DFT results

rock-salt lead telluride [Fm3̄m], silver at the lead position, 1 of 16 replaced / r2SCAN / unit-cell parameter a: 6.489 Å / average distance from the impurity site to the 6 nearest atoms: 3.150 Å / relative change in volume per atom: -2.182 %
orthorhombic Cd₃ZnSeS₃ [Pmm2] / LDA / formation enthalpy: -0.7 eV per atom